Within evGW0@PBEsol, Ca3SSe2 (Immm, #71) is found to have a theoretical energy band gap of 3.85 eV.
Within HSE12, MoHf2 (Cmcm, #63) is found to have a theoretical energy band gap of 0.00 eV.
Within HSE06, Ga3PAs2 (Pmm2, #25) is found to have a theoretical energy band gap of 1.77 eV.
Within r2SCAN, TiZr2 (I4/mmm, #139) is found to have a theoretical energy band gap of 0.00 eV.
Within PBEsol, GaAgSe2O8 (C2/m, #12) (biaxially strained by -2% in the (001) plane) (remark: doubtful: two programs disagree under PBEsol) is found to have a theoretical energy band gap of 1.10 eV.
Pb3SnC2Ge2 (Pmm2, #25) (+1.6% equibiaxial strain in (001), other strain components zero) was studied in r2SCAN+SOC, where its theoretical energy band gap equals 0.00 eV.
Within N12-SX, B2 GaCo (+3% equibiaxial strain in (111), other strain components zero) is found to have a theoretical energy band gap of 0.00 eV.
SnCu2Au (P3m1, #156) was studied in r2SCAN, where its theoretical energy band gap equals 0.00 eV.